DFT-r2SCAN gives RhNi3La2Sb4 [P-4m2] an average Bader charge of La of 1.55 e, an average Bader charge of Ni of -0.39 e, an average Bader charge of Rh of -0.82 e and an average Bader charge of Sb of -0.28 e. r²SCAN+U predicts that VZnSiO5 [P-1] has an average Bader charge of Zn of 1.39 e, an average Bader charge of V of 2.28 e, an average Bader charge of Si of 3.32 e and an average Bader charge of O of -1.40 e. DFT-r2SCAN gives Mo4W3Ta [Immm] an average Bader charge of Ta of 0.68 e, an average Bader charge of W of -0.23 e and an average Bader charge of Mo of 0.00 e. r²SCAN+U+rVV10 predicts that FeZnCs6O5 [Cm] has an average Bader charge of Cs of 0.78 e, an average Bader charge of Zn of 1.07 e, an average Bader charge of Fe of 1.14 e and an average Bader charge of O of -1.37 e. DFT-r2SCAN predicts that Pt5Pu [F-43m] has an average Bader charge of Pu of 1.75 e and an average Bader charge of Pt of -0.35 e. r²SCAN+rVV10 predicts that Sn2Eu5As6 [Pbam] has an average Bader charge of Eu of 1.36 e, an average Bader charge of Sn of 0.51 e and an average Bader charge of As of -1.31 e. r²SCAN+rVV10 predicts that C16H13BrOS [Cc] has an average Bader charge of C of 0.01 e, an average Bader charge of H of 0.08 e, an average Bader charge of O of -1.19 e, an average Bader charge of S of 0.10 e and an average Bader charge of Br of -0.11 e. DFT-r2SCAN predicts that RbNbO5AsCl [P4/nmm] has an average Bader charge of Rb of 0.90 e, an average Bader charge of Nb of 2.82 e, an average Bader charge of As of 2.89 e, an average Bader charge of O of -1.17 e and an average Bader charge of Cl of -0.78 e. DFT-r2SCAN gives Ga3Zn2Sc [Cmmm] an average Bader charge of Sc of 1.41 e, an average Bader charge of Zn of -0.11 e and an average Bader charge of Ga of -0.40 e. DFT-r2SCAN gives SnAl7Sr2 [P-4m2] an average Bader charge of Sr of 1.37 e, an average Bader charge of Al of -0.20 e and an average Bader charge of Sn of -1.34 e. DFT-r2SCAN predicts that Sn2Pt4Ba [I4/mcm] has an average Bader charge of Ba of 1.31 e, an average Bader charge of Pt of -0.74 e and an average Bader charge of Sn of 0.83 e. r²SCAN+rVV10 gives BeCl2·4H2O [P21/c] an average Bader charge of Be of 1.77 e, an average Bader charge of O of -1.35 e, an average Bader charge of H of 0.64 e and an average Bader charge of Cl of -0.73 e. DFT-r2SCAN gives Pt3Ba2Ge5 [Ibam] an average Bader charge of Ba of 1.27 e, an average Bader charge of Pt of -1.01 e and an average Bader charge of Ge of 0.10 e. DFT-r2SCAN predicts that BaMg2ZnIn [I4mm] has an average Bader charge of Ba of 1.19 e, an average Bader charge of Mg of 1.21 e, an average Bader charge of Zn of -1.68 e and an average Bader charge of In of -1.94 e. DFT-r2SCAN predicts that RuRb2O4 [Pnma] has an average Bader charge of Rb of 0.88 e, an average Bader charge of Ru of 2.04 e and an average Bader charge of O of -0.95 e. DFT-r2SCAN gives TiCaBaO4 [P21/m] an average Bader charge of Ba of 1.60 e, an average Bader charge of Ca of 1.58 e, an average Bader charge of Ti of 2.14 e and an average Bader charge of O of -1.33 e. DFT-r2SCAN predicts that LaZn2Sn2 [Cmcm] has an average Bader charge of La of 1.35 e, an average Bader charge of Zn of -0.10 e and an average Bader charge of Sn of -0.57 e. DFT-r2SCAN gives Zn4NiMg5 [P4/mmm] an average Bader charge of Mg of 1.55 e, an average Bader charge of Ni of -1.78 e and an average Bader charge of Zn of -1.49 e. DFT-r2SCAN predicts that ZrCu3Zn [P21/m] has an average Bader charge of Zr of 1.58 e, an average Bader charge of Cu of -0.53 e and an average Bader charge of Zn of -0.01 e. DFT-r2SCAN predicts that Ca2SrAsN [P4/mmm] has an average Bader charge of Sr of 1.37 e, an average Bader charge of Ca of 1.40 e, an average Bader charge of As of -2.12 e and an average Bader charge of N of -2.05 e. r²SCAN+U gives NiMn2(PO4)3 [C2] an average Bader charge of Ni of 1.46 e, an average Bader charge of Mn of 2.07 e, an average Bader charge of P of 3.90 e and an average Bader charge of O of -1.44 e. DFT-r2SCAN gives NbZn4 [Imma] an average Bader charge of Nb of 0.83 e and an average Bader charge of Zn of -0.21 e. r²SCAN+rVV10 gives Ac2RhBr [R-3m] an average Bader charge of Ac of 1.50 e, an average Bader charge of Rh of -2.11 e and an average Bader charge of Br of -0.89 e. r²SCAN+rVV10 gives TaCl4F [I-4] an average Bader charge of Ta of 2.74 e, an average Bader charge of Cl of -0.50 e and an average Bader charge of F of -0.75 e. r²SCAN+rVV10 predicts that Ag2Br4Cl [C2/m] has an average Bader charge of Ag of 0.62 e, an average Bader charge of Br of -0.20 e and an average Bader charge of Cl of -0.44 e. DFT-r2SCAN predicts that RhCaSr [Pmma] has an average Bader charge of Sr of 1.17 e, an average Bader charge of Ca of 1.00 e and an average Bader charge of Rh of -2.18 e. DFT-r2SCAN gives Al11Ni4 [P-1] an average Bader charge of Ni of -3.17 e and an average Bader charge of Al of 1.15 e. DFT-r2SCAN predicts that AuSc2Se [Cmcm] has an average Bader charge of Sc of 1.65 e, an average Bader charge of Au of -1.81 e and an average Bader charge of Se of -1.49 e. DFT-r2SCAN predicts that AlZnMn4C2 [P-6m2] has an average Bader charge of Mn of 0.68 e, an average Bader charge of Zn of -0.27 e, an average Bader charge of Al of 0.29 e and an average Bader charge of C of -1.37 e. DFT-r2SCAN predicts that Sn2Ru2La7 [Imm2] has an average Bader charge of La of 1.07 e, an average Bader charge of Ru of -1.90 e and an average Bader charge of Sn of -1.83 e. DFT-r2SCAN predicts that La2AlSi2 [Pbam] has an average Bader charge of La of 1.29 e, an average Bader charge of Al of -0.08 e and an average Bader charge of Si of -1.25 e. DFT-r2SCAN predicts that Ir2ZrHfCa [I-4m2] has an average Bader charge of Ca of 1.42 e, an average Bader charge of Hf of 1.45 e, an average Bader charge of Zr of 1.48 e and an average Bader charge of Ir of -2.17 e.